Compound & Space group & System & Method & Remark & Result \\
\hline
free sheet of graphene & - & one impact of a neutral 5 eV Cl atom, incident along the normal, on a line that passes 1.10 Å from C at the top and 1.11 Å from C at the top, slab at 0 K, depths below the host's highest atom, negative above it & r²SCAN molecular dynamics & one trajectory, not a mean & gain in potential energy (at 122.1 fs) 2.31 eV \\
m-HfO$_2$(001)/a-SiO$_2$ heterostructure & - & Si atom (bonded to 4 O at 1.61 to 1.65 Å; 2.6 Å from the defect's centre; 1.2 Å into the amorphous SiO2 from the interface) at an O vacancy (charge +2; 0.6 Å into the amorphous SiO2 from the interface) in a stack & PBEsol ΔSCF on HSE06 geometries & atoms' shifts narrowly missed their lab check; one small model of the interface; the frozen core made Si's shifts 12% too large in test molecules & core-level Si 2p binding-energy shift (relative to the same atom without the defect) 1.34 eV; initial-state part of the Si 2p shift (relative to the same atom without the defect) 1.27 eV; final-state (screening) part of the Si 2p shift (relative to the same atom without the defect) 0.07 eV \\
(101) surface of α-cristobalite SiO$_2$ with 4.9 Q³ silanols/nm² & - & band of the umbrella of CH3 bonded to O (one mode per cell) at the reacting site after the step O-H* + SiMe3(OMe) → O-SiMe2(OMe)* + CH4, simulation cell of 1.6 nm² & r²SCAN+rVV10 & such values missed their lab check in r2SCAN+rVV10; the product may have lower forms & harmonic wavenumber 1471 cm-1; harmonic wavenumber with D in place of H 1111 cm-1 \\
ScF3(100) at its fivefold site & - & ligand transfer F* + Sn(acac)2 → acac* + SnF(acac), which hands acac to a top Sc atom (originally bonded to 5 F), 1.62 nm² cell & rev-vdW-DF2//r²SCAN+rVV10 & r2SCAN+rVV10 missed its lab check on barriers; a higher saddle may lie on the way; a lower path may exist; the product has a lower form; the saddle covers only a later part of the step & overall barrier (largest rise from any state to a later one, desorption included) 1.84 eV \\
shorted capacitor of tetragonal (P4mm) BaTiO3 (001) on SrO-ended SrRuO3(001) and under TiN(001) & - & 17 cation planes thick, ending in TiO2, cubic perovskite SrRuO3 and rock-salt TiN strained to fit the film, abrupt single-domain model, polarized away from the top interface & LDA on r²SCAN+rVV10 geometries & not checked against measurements; the top electrode is strained by up to 6.1%; sensitive to the k-mesh; sensitive to spin; a band edge is near the Fermi level in r2SCAN+rVV10, so carriers may spill into the film & out-of-plane electric field in the film (negative if it opposes the polarization) -0.2 MV/cm \\
Zn2SnO4 (P4122) with Ta on 6.25% of the Sn sites (7.7×10²⁰ cm⁻³) & - & periodic array of neutral dopants, at the undoped r2SCAN lattice, no spin-orbit coupling & r2SCAN & the same calculation in HSE06 missed its lab check & calculated change in the band gap (undoped host with as many electrons in jellium) -0.010 eV; rise of the absorption edge (undoped host with as many electrons in jellium) 0.955 eV; optical effective mass (undoped host with as many electrons in jellium) 0.398 m_e; unscreened plasma energy (undoped host with as many electrons in jellium) 1.63 eV \\
hydrogen interstitial (H_i) in amorphous In-Sn oxide with In:Sn = 9:1 & - & 153-atom cell, configuration 3 & DD-PBE0 & a learned potential made the glass; not checked against measurements & transition level below conduction band (+1/-1, between each charge's most stable site, counting only the hydride at -1) -1.09 eV; transition level below conduction band (+1/-1, between each charge's most stable site) -0.84 eV \\
vacant Si site holding 4 added H near the interface between amorphous SiO$_2$ and the amorphous InGaZnO$_4$ beneath it & - & distance from interface 1 into the amorphous SiO$_2$: 1.8 Å & HSE06 & one site in one model; shallow levels aren't counted; includes a wider rearrangement of the stack & stable charge with the Fermi level at the VBM of amorphous InGaZnO4 2 e; stable charge with the Fermi level at the CBM of amorphous InGaZnO4 0.00 e \\
amorphous Ga-Zn mixed oxide with a molar Ga-to-Zn ratio of 1:5 & - & H atom (of a hydroxyl; nearest O at 0.991 and 1.77 Å; its O has Zn at 1.92 Å (which has 4 O), Zn at 1.95 Å (4 O)) at interstitial H (charge +1; as a hydroxyl; nearest metals Zn at 2.5 Å, Zn at 2.5 Å, Zn at 2.6 Å, Zn at 2.8 Å and Zn at 2.9 Å) & HSE06 on r²SCAN geometries & such values missed their lab check, which had only other elements; a learned potential made the glass; includes a lasting rearrangement of the glass & quadrupole coupling C_Q of ²H 0.216 MHz; field-gradient asymmetry η 0.06 \\
amorphous In-Ga-Zn oxide (In:Ga:Zn = 3:2:1) & - & O atom (bonded to 3 In, 1 Ga and 1 Zn at 1.92 to 2.51 Å), defect-free, quenched sample 5 & HSE06 on r²SCAN geometries & such values missed their lab check; a learned potential made the glass & quadrupole coupling C_Q of ¹⁷O 3.24 MHz \\
monocation [Sr(C$_3$H$_3$O$_4$)(H$_2$O)$_6$]⁺ in water solution & - & dodecahedral, singlet, ligand bound by 2 carboxyl O, protonated at carboxyl O; ligand, in any protonation state: malonate & ωB97M-V/SMD//B3LYP-D4 with 12 explicit outer waters & - & total intrinsic atomic orbital charge on the outer waters 0.46 e \\
clean surface of amorphous HfO$_2$ & - & etch step Br2(g) → Br (on 1 Hf and 1 O) + Br (on 1 Hf) (Br2 breaking its Br-Br bond), cell area 1.19 nm² & ωB97M-V//r²SCAN+rVV10 & not checked against measurements; a lower path may exist; one patch of a glass that a learned potential made & activation barrier (from the start of the path) -0.13 eV; transition-state energy (relative to the separated reactants) -0.87 eV; reverse barrier 0.32 eV; overall barrier (largest rise from any state to a later one) 0.00 eV \\
La$_2$O$_3$ (0001) (hexagonal, hydroxylated, 10.0 OH/nm²) & - & reaction O-TiCl3* + H2O → O-TiCl2(OH)* + HCl (co-reactant's ligand exchange; following O-H* + TiCl4 → O-TiCl3* + HCl; the grafted Ti is bonded to one O and two OH of the surface), surface supercell of 1.20 nm² & r²SCAN+rVV10 & this method missed its lab check on barriers; the barrier may be largely the molecule's release from another site & activation barrier (from the adsorbed state) 0.97 eV; transition-state energy (relative to the separated reactants) -0.02 eV; reverse barrier (from an intermediate) 0.89 eV; overall barrier (largest rise from any state to a later one, desorption included) 1.51 eV \\
interstitially incorporated Re in amorphous Ta$_{40}$W$_{35}$Si$_{25}$ & - & atom relaxed after insertion at the largest voids, unweighted mean over sites & r2SCAN & a learned potential made the glass & Bader charge of Re (at rest) -1.18 e; Bader volume of Re (at rest) 19.0 Å³; magnetic moment of Re (at rest) 0 μB; distance from Re to its nearest atom (at rest) 2.41 Å \\
O vacancy with 2 N in place of 2 O beside it near the interface of Al2O3 on GaN(0001) & - & amorphous Al$_2$O$_3$ on GaN(0001) (Ga face), interface no. 1, 0.8 Å from the interface into the Al$_2$O$_3$ & HISS & one site in one model; involves a charge at which two N have bonded as N2 or its anion; the defect moves or rebonds away from this site; includes a wider rearrangement of the stack; the same calculation in HSE06 missed its lab check & transition level above valence band of GaN (+4/+3) 1.42 eV; transition level above valence band of GaN (+3/0) 1.73 eV \\
Al(N(CH3)3) adsorbed on Al/Cu-terminated η2-CuAl(001) (axes b < c < a) & - & - & rev-vdW-DF2 & - & net Bader charge on the adsorbate 0.52 e; work function change on adsorption (one adsorbate per 1.23 nm²) -1.22 eV; highest harmonic wavenumber of the adsorbate 3038 cm-1 \\
Mg3CdTe4 & P-43m & Nb on Cd's site, an ordered alloy & HSE06 & - & distance from the Nb atom to its nearest neighbour, Te (charge +1) 2.77 Å; displacement of the Nb atom from the lattice site (charge +1) 0.01 Å; distance from the Nb atom to its nearest neighbour, Te (charge 0) 2.81 Å; displacement of the Nb atom from the lattice site (charge 0) 0.15 Å \\
amorphous In-Zn mixed oxide with a molar In-to-Zn ratio of 2:1 & - & In atom (with a share of the trapped electrons; neighbours O at 2.11, 2.21, 2.27 and 2.52 Å; nearest metal In at 2.86 Å; 1.65 Å from the defect) at an O vacancy (charge 0; the missing O was bonded to 3 In and 1 Zn; nearest metals In at 1.6 Å, Zn at 1.8 Å, In at 2.0 Å, In at 2.9 Å and In at 3.7 Å) & r2SCAN & a learned potential made the glass; includes a lasting rearrangement of the glass & gain of s electrons in the atom's sphere (relative to the same atom without the defect) 0.19 \\
aqueous cleavage of the Si-O bond of Si(OSiH3)2(O⁻)-OSiH3 (a cluster model of SiO2 in an alkali) by HF with H3O⁺ & - & 3 extra explicit H2O, [preassociated etchant] = 1 M, associative mechanism & ωB97M-V/C-PCM//B3LYP-D4 & this method missed its lab check & Gibbs energy barrier at 25 °C (largest rise from the reactants or any minimum reached first) 44.0 kJ/mol; log10 of the Eyring rate per bond in s⁻¹ (25 °C, 1 mol/L of preassociated etchant) 5.1 \\
antiferrodistortive SrTiO$_3$ & - & Ru at the Ti position, N↑ − N↓ equivalent to 2 μB at q = +2 and 3 μB at q = +1 & DD-r²SCAN & depends on the cell's size; the host itself traps this carrier about as well; may include a distortion of the host itself & transition level above valence band (+2/+1) 0.50 eV; transition level below conduction band (+2/+1) 3.26 eV \\
HfO$_2$ in the tetragonal P42/nmc structure with La replacing 6.25% of the cations and H replacing 3.12% of the anions & - & σ = 0, single SQS configuration, Hf$_{30}$La$_2$O$_{62}$H$_2$ & r²SCAN+rVV10 & the tetragonal cell is distorted, and is tetragonal only on average & density 10.225 g/cm³; effective polar phonon frequency 211 cm-1 \\
ScAl & Pm-3m & Ga migration by the vacancy mechanism, starting from Ga on Sc's site and a vacancy of Sc, whose lowest pair has Ga moved to Al's site & PBEsol on r²SCAN geometries & not checked against measurements; the whole cell distorts, so it may depend on the cell's size; an upper bound; activation energies built on it missed their lab check & migration barrier (in all three dimensions) 1.40 eV; top of the highest hop in which the guest moves (above the lowest guest-vacancy pair) 1.09 eV \\
hydroxylated m-ZrO$_2$($\bar{1}$11) slab with 4.5 bridge-bonded OH per nm² of surface & - & N atom (bonded to 3 C, and to Zr of the surface) of intact adsorbed NEt3, surface coverage 0.75 nm⁻² & r²SCAN on r²SCAN+rVV10 geometries & - & Bader charge of N (ground state) -1.14 e; Bader charge of N (with the core hole, counting its charge) -1.13 e; adsorbate's gain of Bader electrons with the core hole (which overstates the charge transfer) 0.13 \\
TaBr$_5$(ads) on Al$_3$Ta(110) (Al-term., 7.2 CH$_3$/nm² preadsorbed) & - & A = 1.4 nm² & r²SCAN+rVV10//rev-vdW-DF2 & the same calculation in rev-vdW-DF2 missed its lab check on clean surfaces; an adsorbed state may be short-lived; the layer has a lower arrangement that the search missed; it binds differently on the clean surface & change in adsorption energy from the clean surface (positive if weaker) 2.03 eV \\